DFT results

At the DFT (r2SCAN) level, AgCs2F6Pb (#225) shows an interband ε_2 at 3 eV of 0.00 and an interband ε_2 at 5 eV of 0.34.
According to hybrid DFT (HSE06), YBiMoO6 (P-31c) has a calculated band gap of 1.82 eV.
According to r2SCAN+rVV10, AtEuH (#129) has an electron effective mass of 0.48 m0.
According to r2SCAN+U, Cl8CrLi5 (#65) has an elastic constant C44 of 18.2 GPa, an elastic constant C55 of 11.9 GPa and an elastic constant C66 of 18.1 GPa.